Computed values

Task: estimate the r²SCAN result for yttrium replacing indium in ZnInGaO4 (R3m) (ordered cell, neutral defect).
Answer: distance from Y to O (the 3 nearest O) 2.26 Å, stretching force constant between Y and O (the 3 nearest O) 4.5 eV/Å², distance from Y to O (the 4th to 6th nearest O) 2.29 Å and stretching force constant between Y and O (the 4th to 6th nearest O) 3.3 eV/Å²

Task: estimate the PBE0-D3(BJ)/SMD//B3LYP-D4 with 12 explicit outer waters result for the aqueous-phase ligand exchange between [WF6(H2O)] and F⁻ yielding [WF7]⁻ + H2O (remark: the same calculation in ωB97M-V/SMD missed its lab check; the method's mean absolute error on like measurements is 2.2 log units; a species often fell apart among outer waters).
Answer: log10 of the binding constant at 25 °C 3.6

Task: estimate the HSE06+rVV10 on r²SCAN+rVV10 geometries result for lone iridium atom on a free-standing one-layer GaS membrane with one missing S atom in the top face (as adsorbed, incident from above, supercell with 63 atoms in the sheet).
Answer: highest filled level relative to the vacuum (on the atom's side) -6.68 eV and lowest empty level relative to the vacuum (on the atom's side) -5.13 eV

Q: What does LAK + Boltzmann transport with a constant relaxation time give for YAg2 (I4/mmm) (r2SCAN-optimized geometry) (remark: the same calculation in r2SCAN missed its lab check on Hall coefficients for a constant mean free path)?
A: The ordinary weak-field Hall coefficient at 295 K (negative if electron-like) (field along a) is -3.27 ×10⁻¹⁰ m³/C, the ordinary weak-field Hall coefficient at 295 K (negative if electron-like) (field along c) is 1.26 ×10⁻¹⁰ m³/C and the ordinary weak-field Hall coefficient at 295 K (negative if electron-like) (averaged over directions) is -1.76 ×10⁻¹⁰ m³/C.

Q: What does r²SCAN-D4//ωB97X-D3(BJ) give for the gas-phase dissociative ionization e⁻ + YCl2(OMe) → YCl2⁺ + OCH3 + 2 e⁻ (remark: not checked against measurements)?
A: The thermochemical threshold energy at 0 K is 11.38 eV.

Q: What does LDA on r²SCAN+rVV10 geometries give for a free-standing (110) slab of tetragonal (P42/nmc) ZrO2 with 6 cation layers (indexed with a = 3.6 Å, b = 3.6 Å, c = 5.2 Å, 1 × (O → NH) per 26 Å² on each surface) (remark: not checked against measurements; it may have no barrier to the lower form; sensitive to the arrangement of H; only metastable)?
A: The magnitude of the difference between its faces' vacuum levels is 0.01 eV.

Task: estimate the RPBE result for substitutional tungsten in Ag (Fm-3m) (remark: it's magnetic in only some functionals).
Answer: local magnetic moment of the W defect atom along the cell's 2.04 μB

Task: estimate the optB88-vdW//rev-vdW-DF2 result for the reaction H2O* + O* → 2 OH* on Si-terminated tetragonal MoSi2(112) precovered with 14.5 O per nm² (1.24 nm² of surface per periodic cell) (remark: the same calculation in rev-vdW-DF2 missed its lab check on clean surfaces' barriers; the surface itself rearranges; the layer rearranges into a lower form than its reference; the layer has a lower arrangement that the search missed; may include a further rebuilding of the surface).
Answer: reverse activation barrier from the separately adsorbed products 0.24 eV

Task: estimate the GGA-PBEsol result for the P21/c monoclinic phase of HfO2 with Sc dopants on 6.25% of cation sites and Ta co-dopants on 6.25% (fully relaxed, single Hf28Sc2Ta2O64 SQS) (remark: not checked against measurements).
Answer: mean optical permittivity 5.03

Q: What does ωB97M(2) with measured sublimation enthalpies and rev-vdW-DF2's formation energy of the solid give for the reaction RuCl2(CO)3(g) + 4 [AlH(CH3)2]2(g) → RuAl6(s) + 2 AlCl(g) + 3 CO(g) + 4 H2(g) + 16 CH3(g) (remark: the same calculation in ωB97M-V missed its lab check)?
A: The reaction enthalpy at 298 K is 30.59 eV.

Task: estimate the PBE0-D3(BJ)//ωB97X-D3(BJ) result for the gas-phase electron-impact dissociative ionization GeO(OH)2 + e⁻ → OH⁺ + GeO(OH) + 2e⁻ (remark: not checked against measurements).
Answer: thermochemical threshold energy at 0 K 16.68 eV

Q: What does r²SCAN give for tetragonal (P42/nmc) ZrO2 with Y on 6.25% of the cation sites and compensating vacancies on 1.56% of the O sites (clamped to the polar phase's (111) plane at 0% biaxial strain, in its own lowest orientation, one quasi-random Zr30Y2O63 cell) (remark: not checked against measurements)?
A: The shortest edge of the pseudocubic cell is 5.105 Å, the middle edge of the pseudocubic cell is 5.116 Å and the longest edge of the pseudocubic cell is 5.222 Å.

Q: What does PBEsol (partly with r²SCAN force constants) + T-matrix and Boltzmann transport give for rhodium replacing carbon in 4H-SiC (4H, C(k) site, q = +1, free-carrier scattering neglected, directionally averaged) (remark: the same calculation in r2SCAN missed its lab check on dopants that give free carriers; the defect's scattering is probably a little low; from a small supercell, whose images affect the defect strongly)?
A: The lattice thermal conductivity at 300 K (1e17 defects/cm³) is 419 W/(m K), the lattice thermal conductivity at 300 K (1e18 defects/cm³) is 384 W/(m K), the lattice thermal conductivity at 300 K (1e19 defects/cm³) is 280 W/(m K) and the lattice thermal conductivity at 300 K (1e20 defects/cm³) is 124 W/(m K).

Q: What does transition-state theory on RPBE//r²SCAN+rVV10 give for the etch step (*Si)2(*SiH)Si(NH2) + HF(g) + H2O(g) → (*Si)2(*SiH)SiF + H2O(g) + NH3(g) (HF replacing NH2, with H2O as the proton's relay) on Si(100)-(2×1), with one NH2 and one H on each dimer, and every NH2 on the same side of the row (1.18 nm² cell) (remark: r2SCAN+rVV10 missed its lab check on barriers)?
A: The log10 of the rate constant of crossing the barrier in s⁻¹ (from the adsorbed state, 25 °C) is 6.4, the log10 of the rate constant of crossing the barrier in s⁻¹ (from the adsorbed state, 250 °C) is 9.0 and the log10 of the rate constant of crossing the barrier in s⁻¹ (from the adsorbed state, 600 °C) is 10.4.

Task: estimate the r²SCAN-D4//rev-vdW-DF2 result for solid In(C9H19N2)2Cl (C9H19N2 has SMILES CCC(=NC(C)C)[N-]C(C)C) (molecular solid in C2/c, primitive cell of 2 formula units, assumed to pack like the corresponding aluminum compound) (remark: the same calculation in rev-vdW-DF2 missed its lab check on differences between like compounds).
Answer: static sublimation energy (no vibrations) 116.8 kJ/mol, sublimation enthalpy at 298 K (estimated as the static energy minus 2RT) 111.9 kJ/mol and D4 dispersion part of the static sublimation energy 78.6 kJ/mol

Task: estimate the B2GP-PLYP-D3(BJ)//ωB97X-D3(BJ) result for the gas-phase dissociative electron attachment e⁻ + SiClBr3 → SiClBr2 + Br⁻ (remark: not checked against measurements).
Answer: thermochemical threshold energy at 0 K 0.53 eV

Q: What does PBEsol on HSE06 geometries give for the aluminum vacancy in corundum (Al2O3) (charge +2, spin 3/2, about C1 symmetry, nucleus: Al with 6 O at 1.82 to 2.00 Å, 3.49 Å from the atom with the most spin) (remark: a lower, rearranged state exists; the state is in doubt; the isotropic part lacks core polarization)?
A: The isotropic ²⁷Al hyperfine coupling a is -6.69 MHz and the axial ²⁷Al hyperfine coupling b (A∥ = a + 2b) is 0.29 MHz.

Task: estimate the HISS result for a Si dangling bond (backed by three Si, a model of the Pb1 centre) with added O near the interface of Si4O5N2 on Si(001) (1.1 Å into the Si from interface 2) (remark: one site in one model; a lower structure may be missing; the passivant also bonds to other atoms; a nearby site is lower; a lower state of another sort isn't counted; includes a wider rearrangement of the stack; the same calculation in HSE06 missed its lab check).
Answer: transition level above valence band of Si (+1/-1) 0.22 eV

Task: estimate the r²SCAN result for interstitial H at the (131) twin boundary in C54 TiSi2 (2.74 solute atoms per nm², with a the shortest axis and c the longest).
Answer: shortest H-Ti distance 1.88 Å, shortest H-Si distance 2.05 Å, Bader charge of the H solute -0.54 e and expansion normal to the boundary, relative to the clean one 0.06 Å

Task: estimate the harmonic transition-state theory on RPBE//rev-vdW-DF2 result for Ru(CH3)Cl3* + H* → RuCl3* + CH4* on Al-terminated RuAl(100) (remark: a bond is so stretched that an adsorbate may be little more than its pieces).
Answer: log10 of the backward rate constant in s⁻¹ (300 °C, per site at unit coverages) 2.6

Q: What does B2GP-PLYP-D3(BJ)//ωB97X-D3(BJ) give for the gas-phase ion-pair formation e⁻ + AlCl(NH3) → AlCl⁻ + NH3⁺ + e⁻ (remark: not checked against measurements)?
A: The thermochemical threshold energy at 0 K is 10.39 eV.

Task: estimate the LAK on r²SCAN geometries result for an O atom (bonded to 2 In and 1 Ga; 3.15 Å from the defect) at an O vacancy holding two H (charge 0; as two H on metals; the missing O was bonded to 2 In and 1 Ga; nearest metals Ga at 1.9 Å, In at 2.1 Å, In at 2.2 Å, Ga at 3.6 Å and In at 3.7 Å) in a-In-Ga-O (cation ratio In:Ga = 1:1) (remark: such values missed their lab check; a learned potential made the glass).
Answer: quadrupole coupling C_Q of ¹⁷O 4.71 MHz

Q: What does CCSD(T)//ωB97X-D3(BJ) give for gaseous SiF3I (name: trifluoroiodosilane) (remark: not checked against measurements)?
A: The adiabatic electron affinity is 0.64 eV and the anion vertical detachment energy is 2.54 eV.

Task: estimate the ωB97X-D3(BJ) result for the TS of the oxidative addition IrCl(CO)3(g) + SiH4(g) → IrH(SiH3)Cl(CO)3(g) (singlet-state reaction).
Answer: Si-H distance (breaking bond) 1.53 Å, Si-H Mayer bond order (breaking bond) 0.82, Ir-Si distance (forming bond) 2.99 Å, Ir-Si Mayer bond order (forming bond) 0.13, Ir-H distance (forming bond) 1.97 Å and Ir-H Mayer bond order (forming bond) 0.11